At the PW91 level, Sc2InGaS6 [R3] (remark: doubtful: it includes the strain energy of another functional's geometry) shows an enthalpy of formation of -1.2 eV atom⁻¹.

At the DFT (PBE) level, HfTaAlC [P-3m1] (remark: doubtful: it includes the strain energy of another functional's geometry) shows an enthalpy of formation of -0.6 eV atom⁻¹.